DFT results

At the r2SCAN level, SrNiSi3 (I4mm) shows a root-mean-square displacement of Sr along one axis at 298 K of 0.077 Å, a root-mean-square displacement of Ni along one axis at 298 K of 0.071 Å and a root-mean-square displacement of Si along one axis at 298 K of 0.083 Å.